Relaxed structures from a DFT study of Se on Si's site at the Lomer edge dislocation in Si (Fd-3m)

They can include metastable forms and reference structures, such as a clean host or a free molecule. Learned potentials proposed many of the starting structures, and made any amorphous part.

The defect in the dipole's cell (SeSi559), relaxed in r2SCAN:
560
Lattice="19.118 -19.3038 -1.9265 19.1181 19.3038 1.9234 0 0 15.3992" pbc="T T T"
Si 19.192 -17.248 -0.002
Si 21.21 -15.866 -0.002
Si 17.381 -15.842 -0.003
Si 15.894 -11.676 -0.002
Si 19.628 -11.738 -0.002
Si 23.469 -11.733 -0.003
Si 12.12 -11.562 -0.003
Si 25.45 -10.37 -0.002
Si 10.192 -10.293 -0.002
Si 14.045 -10.296 -0.002
Si 17.785 -10.314 -0.002
Si 21.552 -10.344 -0.002
Si 8.275 -6.471 -0.001
Si 12.118 -6.471 -0.001
Si 15.832 -6.306 -0.001
Si 19.546 -6.18 -0.002
Si 23.415 -6.158 -0.002
Si 27.368 -6.04 -0.003
Si 31.285 -6.048 -0.002
Si 10.197 -5.237 -0.001
Si 6.492 -5.021 -0.001
Si 13.902 -5.022 -0.001
Si 17.587 -4.812 -0.002
Si 21.415 -4.791 -0.002
Si 25.313 -4.735 -0.003
Si 33.34 -4.741 -0.002
Si 29.336 -4.583 -0.003
Si 9.005 -1.244 -0.001
Si 11.387 -1.245 -0.001
Si 5.41 -0.764 0
Si 14.978 -0.763 -0.001
Si 26.935 -0.821 -0.002
Si 1.538 -0.708 0
Si 18.845 -0.698 -0.001
Si 35.9 -0.667 -0.003
Si 22.67 -0.639 -0.001
Si 31.953 -0.554 -0.003
Si 18.846 -18.592 1.923
Si 17.575 -14.485 1.922
Si 21.391 -14.495 1.922
Si 19.528 -13.106 1.922
Si 23.393 -13.135 1.922
Si 15.824 -12.989 1.924
Si 10.194 -9.012 1.924
Si 14.05 -9.01 1.922
Si 17.789 -8.976 1.922
Si 21.557 -8.951 1.921
Si 25.454 -8.935 1.922
Si 29.317 -8.933 1.923
Si 8.263 -7.746 1.924
Si 12.126 -7.747 1.923
Si 15.895 -7.621 1.923
Si 19.636 -7.553 1.921
Si 23.478 -7.566 1.92
Si 27.384 -7.489 1.922
Si 10.198 -3.992 1.924
Si 6.585 -3.72 1.924
Si 13.812 -3.72 1.924
Si 17.403 -3.453 1.921
Si 21.255 -3.395 1.904
Si 25.217 -3.343 1.929
Si 33.472 -3.345 1.924
Si 8.508 -2.477 1.923
Si 11.887 -2.478 1.924
Si 4.988 -2.098 1.925
Si 15.41 -2.096 1.923
Si 19.214 -2.042 1.92
Si 23.129 -1.987 1.922
Si 35.572 -2.021 1.923
Si 31.579 -1.905 1.928
Si 7.935 1.895 1.924
Si 12.441 1.894 1.924
Si 3.934 2.022 1.924
Si 16.43 2.027 1.926
Si 20.259 2.072 1.935
Si 34.511 2.099 1.92
Si 27.598 2.415 1.899
Si 30.992 2.481 1.921
Si 10.188 3.109 1.924
Si 6.04 3.342 1.924
Si 14.33 3.345 1.925
Si 18.259 3.452 1.927
Si 25.704 3.717 1.91
Si 32.916 3.725 1.923
Si 29.271 3.963 1.912
Si 8.257 7.481 1.924
Si 12.128 7.48 1.925
Si 16.031 7.572 1.926
Si 19.861 7.587 1.929
Si 23.606 7.632 1.925
Si 27.375 7.748 1.922
Si 10.194 8.922 1.924
Si 14.055 8.932 1.925
Si 17.941 8.972 1.926
Si 21.717 8.993 1.924
Si 25.454 9.014 1.923
Si 23.682 12.997 1.923
Si 16.112 13.138 1.925
Si 19.977 13.112 1.924
Si 18.113 14.5 1.924
Si 21.929 14.49 1.924
Si 29.376 -3.174 1.969
Si 27.183 -1.994 1.962
Si 23.961 2.26 2.048
Si 22.001 3.55 1.95
Si 19.196 -17.248 3.848
Si 21.213 -15.866 3.847
Si 17.387 -15.84 3.848
Si 15.894 -11.676 3.848
Si 19.628 -11.737 3.847
Si 23.468 -11.733 3.847
Si 12.119 -11.565 3.844
Si 25.449 -10.37 3.847
Si 14.044 -10.298 3.846
Si 17.785 -10.313 3.847
Si 21.552 -10.343 3.846
Si 8.275 -6.471 3.849
Si 12.118 -6.472 3.848
Si 15.832 -6.308 3.847
Si 19.549 -6.174 3.838
Si 23.408 -6.166 3.847
Si 10.197 -5.238 3.849
Si 6.493 -5.021 3.849
Si 13.902 -5.022 3.848
Si 17.586 -4.811 3.846
Si 21.42 -4.782 3.835
Si 25.306 -4.751 3.848
Si 33.34 -4.743 3.85
Si 9.004 -1.244 3.848
Si 11.386 -1.245 3.849
Si 5.41 -0.764 3.849
Si 14.978 -0.765 3.848
Si 1.538 -0.707 3.849
Si 18.849 -0.705 3.848
Si 35.902 -0.666 3.847
Si 26.688 -0.573 3.824
Si 31.962 -0.547 3.848
Si 7.544 0.544 3.849
Si 12.841 0.545 3.849
Si 3.602 0.669 3.849
Si 16.782 0.673 3.848
Si 20.652 0.721 3.849
Si 24.521 0.761 3.829
Si 34.094 0.767 3.847
Si 28.12 1.233 3.85
Si 30.502 1.243 3.845
Si 10.19 4.57 3.849
Si 6.167 4.74 3.849
Si 25.601 5.018 3.845
Si 33.014 5.026 3.847
Si 29.297 5.22 3.836
Si 8.229 6.034 3.849
Si 23.674 6.314 3.846
Si 27.386 6.47 3.845
Si 31.219 6.46 3.841
Si 21.722 10.326 3.85
Si 25.456 10.297 3.849
Si 14.06 10.365 3.85
Si 19.877 11.746 3.85
Si 23.613 11.685 3.848
Si 22.119 15.846 3.848
Si 18.295 15.87 3.849
Si 20.31 17.252 3.848
Si 27.366 -6.052 3.854
Si 31.298 -6.07 3.865
Si 29.351 -4.626 3.873
Si 22.716 -0.667 3.852
Si 14.211 4.742 3.851
Si 18.096 4.818 3.855
Si 21.883 4.867 3.883
Si 12.15 6.034 3.85
Si 16.099 6.173 3.852
Si 19.939 6.234 3.864
Si 17.95 10.357 3.853
Si 16.034 11.739 3.851
Si 12.137 11.811 3.851
Si 18.847 -18.591 5.773
Si 17.577 -14.483 5.773
Si 21.392 -14.495 5.772
Si 19.529 -13.104 5.772
Si 23.394 -13.135 5.772
Si 15.826 -12.988 5.774
Si 10.193 -9.014 5.773
Si 14.048 -9.014 5.773
Si 17.791 -8.973 5.769
Si 21.554 -8.952 5.772
Si 25.452 -8.938 5.774
Si 29.317 -8.936 5.776
Si 8.264 -7.746 5.774
Si 12.126 -7.748 5.773
Si 15.893 -7.623 5.772
Si 23.473 -7.569 5.772
Si 19.637 -7.548 5.767
Si 27.381 -7.493 5.776
Si 10.195 -3.992 5.774
Si 6.584 -3.72 5.774
Si 13.808 -3.721 5.773
Si 17.393 -3.457 5.772
Si 21.224 -3.429 5.771
Si 25.173 -3.35 5.77
Si 33.463 -3.342 5.773
Si 29.323 -3.127 5.771
Si 8.507 -2.477 5.773
Si 11.884 -2.478 5.774
Si 4.986 -2.097 5.774
Si 15.404 -2.098 5.773
Si 19.204 -2.05 5.772
Si 23.071 -2.022 5.773
Si 35.568 -2.019 5.772
Si 27.066 -1.904 5.767
Si 31.568 -1.897 5.772
Si 7.937 1.894 5.774
Si 12.447 1.894 5.774
Si 3.935 2.022 5.774
Si 16.447 2.024 5.774
Si 20.302 2.06 5.775
Si 24.099 2.107 5.761
Si 34.519 2.101 5.772
Si 27.62 2.469 5.772
Si 30.999 2.477 5.771
Si 10.191 3.108 5.774
Si 6.041 3.342 5.774
Si 14.341 3.342 5.774
Si 18.286 3.44 5.773
Si 22.107 3.468 5.773
Si 25.703 3.72 5.771
Si 32.921 3.724 5.772
Si 29.306 3.987 5.771
Si 8.257 7.481 5.774
Si 12.129 7.48 5.775
Si 16.032 7.573 5.776
Si 19.861 7.587 5.787
Si 23.611 7.626 5.773
Si 27.376 7.745 5.772
Si 10.194 8.922 5.775
Si 14.055 8.932 5.776
Si 17.941 8.972 5.781
Si 21.721 8.989 5.774
Si 25.455 9.012 5.773
Si 29.309 9.009 5.771
Si 23.682 12.998 5.773
Si 16.112 13.141 5.775
Si 19.977 13.113 5.774
Si 18.113 14.5 5.774
Si 21.929 14.491 5.773
Si 19.196 -17.248 7.698
Si 21.213 -15.865 7.697
Si 17.387 -15.84 7.698
Si 15.897 -11.672 7.698
Si 19.627 -11.737 7.698
Si 23.467 -11.734 7.697
Si 12.12 -11.564 7.703
Si 25.448 -10.374 7.697
Si 10.192 -10.294 7.7
Si 14.045 -10.297 7.701
Si 17.788 -10.308 7.698
Si 21.551 -10.344 7.697
Si 8.274 -6.471 7.699
Si 12.116 -6.473 7.698
Si 15.828 -6.309 7.698
Si 19.537 -6.188 7.698
Si 23.402 -6.167 7.697
Si 27.357 -6.043 7.697
Si 31.28 -6.046 7.697
Si 10.195 -5.238 7.699
Si 6.492 -5.021 7.699
Si 13.9 -5.023 7.698
Si 17.581 -4.814 7.697
Si 21.403 -4.802 7.697
Si 25.296 -4.744 7.697
Si 33.335 -4.739 7.698
Si 29.32 -4.582 7.697
Si 9.004 -1.244 7.698
Si 11.386 -1.245 7.699
Si 5.41 -0.764 7.699
Si 14.979 -0.764 7.698
Si 1.538 -0.707 7.699
Si 18.851 -0.707 7.698
Si 22.727 -0.666 7.698
Si 35.902 -0.666 7.697
Si 26.671 -0.556 7.697
Si 31.96 -0.546 7.697
Si 7.545 0.544 7.699
Si 12.843 0.544 7.698
Si 3.602 0.669 7.699
Si 16.785 0.67 7.698
Si 20.66 0.713 7.698
Si 24.535 0.766 7.698
Si 34.094 0.767 7.697
Si 28.122 1.238 7.697
Si 30.504 1.244 7.697
Si 10.192 4.569 7.698
Si 6.167 4.74 7.698
Si 14.216 4.739 7.698
Si 18.108 4.81 7.697
Si 21.921 4.824 7.698
Si 25.605 5.022 7.697
Si 33.016 5.025 7.697
Si 29.309 5.234 7.697
Si 8.23 6.032 7.698
Si 12.154 6.032 7.698
Si 16.108 6.166 7.697
Si 19.967 6.204 7.698
Si 23.678 6.312 7.697
Si 27.389 6.47 7.697
Si 31.229 6.47 7.697
Si 21.725 10.325 7.698
Si 25.457 10.297 7.697
Si 14.064 10.357 7.706
Si 17.946 10.364 7.699
Si 16.03 11.742 7.7
Si 19.878 11.745 7.699
Si 23.614 11.685 7.698
Si 12.145 11.798 7.71
Si 22.117 15.847 7.698
Si 18.291 15.871 7.699
Si 20.308 17.253 7.698
Si 18.846 -18.592 9.623
Si 17.575 -14.484 9.624
Si 21.391 -14.495 9.623
Si 19.528 -13.105 9.623
Si 23.393 -13.136 9.622
Si 15.825 -12.987 9.622
Si 10.194 -9.012 9.624
Si 14.05 -9.01 9.624
Si 17.791 -8.973 9.627
Si 21.554 -8.952 9.623
Si 25.452 -8.938 9.621
Si 29.317 -8.937 9.618
Si 8.263 -7.746 9.624
Si 12.127 -7.747 9.624
Si 15.895 -7.62 9.625
Si 23.474 -7.569 9.622
Si 19.638 -7.548 9.629
Si 27.382 -7.493 9.619
Si 10.195 -3.992 9.623
Si 6.584 -3.72 9.624
Si 13.808 -3.721 9.623
Si 17.393 -3.457 9.623
Si 21.224 -3.429 9.623
Si 25.173 -3.35 9.624
Si 33.463 -3.342 9.622
Si 29.323 -3.127 9.623
Si 8.507 -2.477 9.623
Si 11.884 -2.478 9.624
Si 4.986 -2.097 9.624
Si 15.404 -2.097 9.623
Si 19.203 -2.05 9.624
Si 23.07 -2.021 9.622
Si 35.568 -2.019 9.621
Si 27.066 -1.904 9.628
Si 31.567 -1.897 9.622
Si 7.937 1.894 9.623
Si 12.447 1.894 9.623
Si 3.935 2.022 9.624
Si 16.447 2.024 9.622
Si 20.301 2.06 9.62
Si 24.099 2.107 9.634
Si 34.519 2.101 9.621
Si 27.62 2.469 9.622
Si 30.999 2.477 9.624
Si 10.191 3.108 9.623
Si 6.041 3.342 9.623
Si 14.341 3.342 9.623
Si 18.285 3.441 9.622
Si 22.107 3.468 9.623
Si 25.703 3.721 9.623
Si 32.921 3.723 9.622
Si 29.306 3.988 9.624
Si 8.257 7.478 9.623
Si 12.13 7.476 9.623
Si 16.038 7.565 9.621
Si 19.862 7.586 9.61
Si 23.612 7.626 9.622
Si 27.377 7.745 9.623
Si 10.195 8.917 9.623
Si 14.063 8.919 9.622
Si 17.942 8.971 9.617
Si 21.722 8.988 9.622
Si 25.456 9.012 9.622
Si 23.681 12.998 9.622
Si 16.108 13.142 9.624
Si 19.976 13.113 9.623
Si 18.111 14.5 9.623
Si 21.928 14.491 9.623
Si 19.192 -17.248 11.548
Si 21.21 -15.866 11.547
Si 17.381 -15.842 11.548
Si 15.894 -11.676 11.549
Si 19.628 -11.737 11.548
Si 23.468 -11.733 11.547
Si 25.449 -10.37 11.547
Si 10.192 -10.293 11.549
Si 14.046 -10.296 11.549
Si 17.785 -10.313 11.549
Si 21.552 -10.343 11.548
Si 8.275 -6.471 11.549
Si 12.118 -6.471 11.548
Si 15.832 -6.306 11.549
Si 23.408 -6.166 11.547
Si 27.367 -6.052 11.54
Si 31.298 -6.071 11.529
Si 10.197 -5.237 11.549
Si 6.492 -5.021 11.549
Si 13.902 -5.021 11.549
Si 17.586 -4.81 11.55
Si 25.306 -4.751 11.546
Si 33.341 -4.745 11.544
Si 29.352 -4.626 11.521
Si 9.004 -1.244 11.548
Si 11.386 -1.245 11.548
Si 5.41 -0.764 11.549
Si 14.978 -0.764 11.548
Si 1.538 -0.708 11.549
Si 18.848 -0.705 11.548
Si 22.715 -0.666 11.544
Si 35.902 -0.666 11.546
Si 31.962 -0.547 11.546
Si 7.544 0.544 11.549
Si 12.841 0.545 11.548
Si 3.602 0.669 11.549
Si 16.781 0.673 11.548
Si 20.651 0.722 11.547
Si 34.094 0.767 11.545
Si 28.12 1.233 11.544
Si 30.502 1.242 11.55
Si 10.19 4.569 11.548
Si 6.166 4.74 11.549
Si 14.211 4.741 11.547
Si 18.098 4.816 11.543
Si 21.883 4.868 11.513
Si 25.602 5.018 11.55
Si 33.015 5.027 11.546
Si 8.229 6.032 11.549
Si 12.151 6.032 11.548
Si 16.101 6.17 11.547
Si 19.94 6.233 11.533
Si 23.674 6.314 11.549
Si 27.386 6.47 11.55
Si 21.722 10.326 11.545
Si 25.456 10.297 11.547
Si 14.065 10.355 11.54
Si 17.951 10.356 11.544
Si 16.034 11.737 11.545
Si 19.877 11.746 11.547
Si 23.613 11.685 11.547
Si 12.145 11.797 11.537
Si 22.117 15.846 11.548
Si 18.291 15.87 11.548
Si 20.308 17.253 11.548
Si 12.121 -11.562 11.55
Si 19.549 -6.174 11.557
Si 21.42 -4.782 11.56
Si 26.688 -0.573 11.571
Si 24.521 0.761 11.566
Si 29.297 5.221 11.558
Si 31.22 6.461 11.553
Si 23.961 2.26 13.348
Si 29.377 -3.174 13.425
Si 27.183 -1.993 13.432
Si 22 3.55 13.446
Si 18.845 -18.593 13.473
Si 17.574 -14.485 13.472
Si 21.391 -14.495 13.472
Si 19.527 -13.106 13.472
Si 23.393 -13.135 13.472
Si 15.822 -12.99 13.473
Si 10.194 -9.011 13.473
Si 14.05 -9.01 13.473
Si 17.789 -8.975 13.474
Si 21.557 -8.951 13.473
Si 25.454 -8.935 13.472
Si 29.317 -8.933 13.471
Si 8.262 -7.745 13.474
Si 12.127 -7.746 13.473
Si 15.895 -7.621 13.474
Si 19.636 -7.552 13.475
Si 23.478 -7.566 13.474
Si 27.384 -7.489 13.472
Si 10.198 -3.992 13.473
Si 6.585 -3.72 13.474
Si 13.812 -3.719 13.473
Si 17.403 -3.452 13.474
Si 21.255 -3.395 13.491
Si 25.217 -3.343 13.465
Si 33.472 -3.347 13.47
Si 8.508 -2.477 13.473
Si 11.887 -2.477 13.473
Si 4.987 -2.098 13.474
Si 15.41 -2.095 13.473
Si 19.214 -2.041 13.477
Si 23.128 -1.986 13.474
Si 35.572 -2.021 13.47
Si 31.579 -1.906 13.466
Si 7.935 1.894 13.473
Si 12.441 1.894 13.473
Si 3.933 2.022 13.474
Si 16.43 2.027 13.471
Si 20.259 2.071 13.462
Si 34.511 2.099 13.473
Si 27.598 2.415 13.495
Si 30.992 2.482 13.473
Si 10.188 3.108 13.473
Si 6.039 3.342 13.473
Si 14.331 3.345 13.472
Si 18.26 3.45 13.471
Si 25.704 3.717 13.485
Si 32.916 3.726 13.469
Si 29.271 3.963 13.482
Si 8.256 7.481 13.473
Si 12.128 7.48 13.472
Si 16.031 7.572 13.472
Si 19.861 7.586 13.467
Si 23.606 7.632 13.47
Si 27.376 7.748 13.472
Si 10.194 8.922 13.472
Si 14.054 8.932 13.472
Si 17.941 8.971 13.471
Si 21.717 8.993 13.471
Si 25.454 9.014 13.472
Si 23.682 12.997 13.472
Si 16.113 13.137 13.471
Si 19.977 13.112 13.472
Si 18.113 14.499 13.472
Si 21.929 14.49 13.473
Si 7.544 0.544 15.398
Si 12.841 0.546 15.398
Si 3.602 0.669 15.399
Si 16.778 0.681 15.398
Si 20.629 0.755 15.398
Si 34.087 0.761 15.396
Se 24.386 1.008 15.397
Si 28.125 1.141 15.396
Si 30.508 1.246 15.396
Si 10.189 4.57 15.398
Si 6.166 4.74 15.398
Si 14.209 4.742 15.398
Si 18.093 4.818 15.398
Si 21.882 4.868 15.398
Si 25.594 5.032 15.397
Si 33.013 5.024 15.396
Si 29.298 5.225 15.397
Si 8.228 6.034 15.398
Si 12.149 6.034 15.398
Si 16.096 6.174 15.398
Si 19.938 6.233 15.398
Si 23.666 6.323 15.397
Si 27.386 6.473 15.397
Si 31.221 6.463 15.396
Si 21.721 10.326 15.397
Si 25.455 10.298 15.397
Si 14.06 10.364 15.398
Si 17.949 10.357 15.398
Si 16.033 11.739 15.398
Si 19.876 11.746 15.398
Si 23.612 11.685 15.397
Si 12.138 11.81 15.397
Si 22.119 15.846 15.398
Si 18.295 15.869 15.398
Si 20.31 17.252 15.398
